Calculated properties

- monoclinic Ba$_{2}$Bi$_{2}$O$_{2}$Se$_{3}$ in No. 12, T/K = 600: r²SCAN+rVV10 median v$_{g}$ (heat carriers, lowest-κ direction) 1.0 km s⁻¹, median lifetime of heat-carrying phonons along the direction of lowest thermal conductivity 5.8 ps